* Nb4GeC2S in P-6m2: DFT-r2SCAN absorption cross section per unit volume of a small sphere in water from 400 to 700 nm 17 μm²/μm³, absorption cross section per unit volume of a small sphere in water from 700 to 1350 nm 3.7 μm²/μm³
* Mg₆Pd₅In in Immm, orthorhombic: DFT-r2SCAN absorption cross section per unit volume of a small sphere in water from 400 to 700 nm 28 μm²/μm³, absorption cross section per unit volume of a small sphere in water from 700 to 1350 nm 1.8 μm²/μm³
* D1a WNi₄: DFT-r2SCAN absorption cross section per unit volume of a small sphere in water from 400 to 700 nm 7.5 μm²/μm³, absorption cross section per unit volume of a small sphere in water from 700 to 1350 nm 2.9 μm²/μm³
* Rh₂PtSn in P4/mmm, tetragonal: DFT-r2SCAN absorption cross section per unit volume of a small sphere in water from 400 to 700 nm 11 μm²/μm³, absorption cross section per unit volume of a small sphere in water from 700 to 1350 nm 3.4 μm²/μm³
* Ca₃Ni₄Cu₂ in C2/m, monoclinic: DFT-r2SCAN absorption cross section per unit volume of a small sphere in water from 400 to 700 nm 19 μm²/μm³, absorption cross section per unit volume of a small sphere in water from 700 to 1350 nm 5.2 μm²/μm³
* Fe₃Zn₅ in Cmmm, orthorhombic: DFT-r2SCAN absorption cross section per unit volume of a small sphere in water from 400 to 700 nm 19 μm²/μm³, absorption cross section per unit volume of a small sphere in water from 700 to 1350 nm 5.8 μm²/μm³
* In₆Sn₅ in C2/m, monoclinic: DFT-r2SCAN absorption cross section per unit volume of a small sphere in water from 400 to 700 nm 6.2 μm²/μm³, absorption cross section per unit volume of a small sphere in water from 700 to 1350 nm 1.6 μm²/μm³
* Sr₂ZrRh₄Sb₃ in P4̄m2, tetragonal: DFT-r2SCAN absorption cross section per unit volume of a small sphere in water from 400 to 700 nm 16 μm²/μm³, absorption cross section per unit volume of a small sphere in water from 700 to 1350 nm 7.4 μm²/μm³
* BaPtP in P2₁/c, monoclinic: r²SCAN+rVV10 absorption cross section per unit volume of a small sphere in water from 400 to 700 nm 15 μm²/μm³, absorption cross section per unit volume of a small sphere in water from 700 to 1350 nm 3.2 μm²/μm³
* LiBa2AlGe2 in Ibam: DFT-r2SCAN absorption cross section per unit volume of a small sphere in water from 400 to 700 nm 11 μm²/μm³, absorption cross section per unit volume of a small sphere in water from 700 to 1350 nm 2.5 μm²/μm³
* La2AuGa in P4/mmm: DFT-r2SCAN absorption cross section per unit volume of a small sphere in water from 400 to 700 nm 21 μm²/μm³, absorption cross section per unit volume of a small sphere in water from 700 to 1350 nm 4.2 μm²/μm³
* RhAuBi4 in C2/c: r²SCAN+rVV10 absorption cross section per unit volume of a small sphere in water from 400 to 700 nm 11 μm²/μm³, absorption cross section per unit volume of a small sphere in water from 700 to 1350 nm 4.2 μm²/μm³